Simulation summary

Calculations on BiMg7 in P-6m2 with DFT-r2SCAN yield a resistivity times mean free path along worst axis of 18.0 ×10⁻¹⁶ Ω m².
Calculations on ZnCuPt2Sc2 in Ibam with DFT-r2SCAN yield a resistivity times mean free path along worst axis of 18.2 ×10⁻¹⁶ Ω m².
With r2SCAN+rVV10, we obtain for MnNiCuTe3 in P2_1/m a resistivity times mean free path along worst axis of 59.3 ×10⁻¹⁶ Ω m² and a spin polarisation of current of 20 %.
Calculations on GaPd2Mg3Y3 in P-62m with DFT-r2SCAN yield a resistivity times mean free path along worst axis of 30.2 ×10⁻¹⁶ Ω m².
With DFT-r2SCAN, we obtain for InPt5Mn2 in Pbam a resistivity times mean free path along worst axis of 22.0 ×10⁻¹⁶ Ω m² and a spin polarisation of current of 60 %.
With DFT-r2SCAN, we obtain for MoCr2Pt9 in P4/mmm a resistivity times mean free path along worst axis of 15.4 ×10⁻¹⁶ Ω m² and a spin polarisation of current of 26 %.
Calculations on SnAl4Ag3La2 in P-4m2 with DFT-r2SCAN yield a resistivity times mean free path along worst axis of 33.2 ×10⁻¹⁶ Ω m².
With DFT-r2SCAN, we obtain for RuMnCr2 in P4mm a resistivity times mean free path along worst axis of 61.9 ×10⁻¹⁶ Ω m² and a spin polarisation of current of 1 %.